{"formula": "VAgMgO4", "sg": "I-4, no. 82", "xc": "PET-OMat-S (machine-learned potential)", "lowest zone-centre optic mode frequency (negative when imaginary) [cm-1]": 45.74, "average κL at 300 K [W/m·K]": 1.282, "basal-plane (⊥ c) lattice thermal conductivity at T = 300 K [W/m·K]": 1.314, "κph ∥ c at 300 K [W/m·K]": 1.218, "Tr(κL)/3 at 300 K with zero isotopic mass variance [W/m·K]": 1.284}
{"formula": "AlInCaS4", "sg": "Cmcm, no. 63", "xc": "GGA-PBEsol", "lowest zone-centre optic mode frequency (negative when imaginary) [cm-1]": 12.90, "average ε∞": 5.280, "mean long-wavelength refractive index": 2.298}